DFT results

## (110) cubic Mg2NiAg surface (space group Fm-3m), 6.7 Å film
DFT (PBEsol) results
density of states within about 0.2 eV of the Fermi level: 0.503 states/eV per atom

## orthorhombic Ti3W (space group Cmcm), neutral point defect W_Ti (14-fold site), 32-atom cell, W-rich
HSE06 hybrid DFT results
remark: doubtful: it includes the strain energy of another functional's geometry
formation energy: 0.2 eV

## (110) orthorhombic Ba2MgBi2 surface (space group Cmc21), 19.2 Å film
rev-vdW-DF2 results
electron affinity: 2.6 eV

## monoclinic Au4Ag7Sb (space group C2/m), neutral point defect N_i, 36-atom cell, from the pure elements
HSE06 hybrid DFT results
remark: doubtful: it includes the strain energy of another functional's geometry
formation energy: 3.5 eV